Computed values

Formula, Space group, Functional, Theoretical energy gap [eV]
Al₂SrBa₂O₆, "C2/m, #12", AM05, 2.73